SrGaSn5 (P3m1) was studied in r2SCAN, where its volume equals 32 Å³/atom.
Within HSE06, Ga2IrO6 (C2) is found to have a calculated least direct gap of 1.43 eV.
Cs3K2Al3TiF18 (Cm) was studied in HSE06, where its calculated least direct gap equals 6.89 eV.
Mn2Al9 (Amm2) was studied in r²SCAN+DMFT at 600 K with a fixed double counting, paramagnetic, where its paramagnet's gap by DMFT equals 0.0 eV, its mass enhancement by DMFT equals 1.38, its electronic heat capacity coefficient γ by DMFT, per formula unit equals 21.0 mJ/(mol K²), its largest instantaneous local moment along one axis by DMFT equals 2.02 μB and its lasting local moment by DMFT equals 0.73 μB.
Na2Cd2OTe2 (I4/mmm) was studied in r²SCAN, harmonic, where its lowest optical phonon at Γ (negative if imaginary) by r2SCAN equals 45 cm⁻¹, its highest phonon at Γ without the LO shift by r2SCAN equals 338 cm⁻¹, its lowest phonon among the waves that double the cell (negative if imaginary) by r2SCAN equals 21 cm⁻¹, its most imaginary phonon (negative, or 0 if there is none) by r2SCAN equals 0 cm⁻¹, its top of the phonon spectrum by r2SCAN equals 387 cm⁻¹ and its mean phonon frequency by r2SCAN equals 132 cm⁻¹.
FeRh3Bi12 (R-3) (double counting: fixed, kelvin: 600) was studied in PBEsol+DMFT at 600 K with a fixed double counting, where its magnetic ions' share of the states at the poorer edge of the gap by DMFT, taken as 0 if there is no gap or a wide band sets it equals 0.00 %.
Within r2SCAN, the MgB12H9 (110) surface (C2) (remark: may be polar) is found to have a surface energy of 0.6 J/m2.
BaGa4C5 (Pm) was studied in r²SCAN+rVV10, where its volume equals 16 Å³/atom.
Within r²SCAN+rVV10, LaYGa2O6 (C2/c) is found to have a volume of 14 Å³/atom.
Within r²SCAN+rVV10, CaAl2TaS6 (P-1) is found to have a volume of 22 Å³/atom.
Within r2SCAN, Ca2La4Ni3N6 (I4mm) is found to have a formation energy of -1.1 eV/atom.
NO2 (P21/m) was studied in HSE06, where its calculated least direct gap equals 3.08 eV.